DFT results

rev-vdW-DF2 gives SnCl4 adsorbed on bare cubic TaN(100), distorted (coverage 0.65 per nm², intact) (remark: partly dissociated, with a bond stretched by over 18%; the thin slab distorts; the surface is metastable, as it has a lower form; at best metastable, as a reacted form is lower in r2SCAN+rVV10) a shortest bond from adsorbate Cl to surface Ta of 2.50 angstrom.